Calculated properties

Within ωB97X-D3(BJ), the reactant complex of the gas-phase protolysis Rh(Me-amd)(CO)2 + HCl → RhCl(CO)2 + HMe-amd (singlet; HMe-amd: N,N'-dimethylacetamidine, Me-amd: N,N'-dimethylacetamidinate) is found to have a S − S(separated reactants) at 298 K and 1 bar of -132.8 J/(mol K) and a Hirshfeld group charge Q of the atoms originating from the first reactant of 0.14 e.